DFT results

* RbHg4Bi3 in P4/mmm: SevenNet-l3i5 (machine-learned potential) elastic stiffness coefficient c44 5.54 GPa, ν_VRH 0.415, polycrystalline P-wave velocity 1.946 km/s, transverse sound velocity vt of the polycrystalline aggregate 0.741 km/s, Debye temperature derived from elastic moduli 76.69 K
* NiCu2Co2 in P-1, no. 2, P-1-type order, 61% pairs of dissimilar atoms: DFT-r2SCAN V/N 11 Å3/atom